Simulation summary

r2SCAN meta-GGA gives BiCoSe (space group Pmn21) a logarithmic derivative of the magnetic moment with respect to volume of 9.24 and a bulk modulus B of 82.7 GPa.

r2SCAN meta-GGA predicts that tetragonal Ga₄Rh₅Co (space group #123) has a logarithmic derivative of the magnetic moment with respect to volume of 0.31 and a bulk modulus B of 209 GPa.

r2SCAN meta-GGA gives tetragonal Zn₂Ni₆N (space group #123) a logarithmic derivative of the magnetic moment with respect to volume of 3.19 and a bulk modulus B of 196 GPa.

r2SCAN meta-GGA predicts that Cr4Mn5Al (space group P4/mmm) has a logarithmic derivative of the magnetic moment with respect to volume of 0.93 and a bulk modulus B of 83.1 GPa.

r2SCAN meta-GGA predicts that hexagonal PdEuP (space group #194) has a logarithmic derivative of the magnetic moment with respect to volume of 0.08 and a bulk modulus B of 84.8 GPa.

r2SCAN+rVV10 gives cubic CrTl₃Se₄ (space group #217) a logarithmic derivative of the magnetic moment with respect to volume of -0.12 and a bulk modulus B of 29.4 GPa.

r2SCAN meta-GGA predicts that hexagonal GaFeNb (space group #189) has a logarithmic derivative of the magnetic moment with respect to volume of 2.78 and a bulk modulus B of 146 GPa.

r2SCAN meta-GGA gives orthorhombic RhNi₄Fe (space group #38) a logarithmic derivative of the magnetic moment with respect to volume of 0.50 and a bulk modulus B of 218 GPa.

r2SCAN meta-GGA gives Ba3Au4In2Ga2 (space group P-3m1) a logarithmic derivative of the magnetic moment with respect to volume of 1.98 and a bulk modulus B of 44.4 GPa.

r2SCAN meta-GGA predicts that La4NiAg (space group P21/m) has a logarithmic derivative of the magnetic moment with respect to volume of 6.98 and a bulk modulus B of 31.7 GPa.

r2SCAN meta-GGA predicts that orthorhombic Mn₂LaB₆ (space group #71) has a logarithmic derivative of the magnetic moment with respect to volume of 1.84 and a bulk modulus B of 191 GPa.

r2SCAN meta-GGA predicts that GdRh3 (space group P63/mmc) has a logarithmic derivative of the magnetic moment with respect to volume of 0.15 and a bulk modulus B of 177 GPa.

r2SCAN meta-GGA gives monoclinic Ag₅F₈ (space group #12) a logarithmic derivative of the magnetic moment with respect to volume of 2.52 and a bulk modulus B of 27.7 GPa.

r2SCAN meta-GGA predicts that Ba2IrO6 (space group Fm-3m) has a logarithmic derivative of the magnetic moment with respect to volume of 1.39 and a bulk modulus B of 63.8 GPa.

r2SCAN meta-GGA predicts that cubic Mn₂CuS₄ (space group #227) has a logarithmic derivative of the magnetic moment with respect to volume of 0.83 and a bulk modulus B of 87.4 GPa.

r2SCAN meta-GGA gives cubic MoNb₂Ti (space group #225) a logarithmic derivative of the magnetic moment with respect to volume of 3.72 and a bulk modulus B of 172 GPa.